Calculated properties

Compound	Space group	System	Functional	Remark	Result
amorphous In-Ga-Zn oxide (In:Ga:Zn = 1:4:1)	-	-	TASK	a learned potential made the glass; not checked against measurements	average electron effective mass 0.322 m_e
wurtzite-structure AlN containing 16.7 at.% calcium and 16.7 at.% titanium relative to total cations	-	(0001) film, equibiaxial strain +3%, one SQS realization, cell contents Al₃₂Ca₈Ti₈N₄₈	DFT-LDA	not checked against measurements	piezoelectrically stiffened longitudinal sound velocity along the c axis 8.11 km s⁻¹
Σ3 [11̄0] (111̄)/(1̄1̄5) ATGB in rocksalt TiN	-	-	r2SCAN meta-GGA	not checked against measurements; a lower structure may exist	grain-boundary energy, γGB 2.471 J/m²; V_exc/A 0.64 angstrom
I–Hf pair (neutral atoms, isolated)	-	different orbitals for different spins, lowest state found	scalar-relativistic LDA	unlike r2SCAN's	twice the total spin projection (2S_z) at 0.4 Å 3; twice the total spin projection (2S_z) at 1.6 Å 1
decomposition of surface-bound CH₃CH₂OH to surface-bound CH₃CH₂O and H on Mo(110) with 5.3 coadsorbed Br atoms per nm²	-	1.12 nm² of surface per periodic cell	harmonic transition-state theory on optB88-vdW//rev-vdW-DF2	the same calculation in rev-vdW-DF2 missed its lab check on clean surfaces' barriers; the layer rearranges into a higher form than its reference, and a lower one may exist; any barrier to entering the layer is left out	log10 of the reactive sticking probability at 300 °C, assuming no blocking by the layer -0.5
alpha-Si3N4	P31c	interstitial Ti	HSE06 hybrid DFT	a lower state may be missing; this method missed its lab check on levels	ZPL for capture of a valence-band hole (initial charge state +1) 3.70 eV; dFC (hole capture, initial charge state +1) 0.62 eV; average phonon energy for hole capture in charge state +1 87 meV; lower-bound Huang-Rhys factor for capture of a hole by the defect with charge +1 7.2; classical energy barrier for hole capture by multiphonon emission at charge +1 3.82 eV; PL band maximum ħω_max for radiative capture of a VBM hole in charge state +1 3.08 eV
Si in place of one Al atom in the top plane of the Al-terminated γ-TiAl(110) surface	-	indices of the four-atom cell	r²SCAN+rVV10 on rescaled rev-vdW-DF2 geometries	the same calculation in rev-vdW-DF2 missed its lab check on pure metals; the slab may have a lower magnetic state	substitution energy of Si for Al relative to bulk Si and bulk Al -0.44 eV; energy change on moving the impurity to this site from an equivalent site 5.5 Å below the surface -0.08 eV
zinc-blende indium phosphide	F4̄3m	As substituting for In, charge +2, atom: P with 1 As at 2.37 Å and 3 In at 2.65 Å, 2.4 Å from the defect	r²SCAN ΔSCF	such values missed their lab check, which had only other elements; one k-point can split like atoms by about 0.3 eV	P 2p binding energy shift with respect to the pristine bulk 1.24 eV; initial-state contribution to the P 2p core-level shift relative to the perfect crystal 1.36 eV; final-state term of the P 2p CLS (referenced to the defect-free bulk) -0.12 eV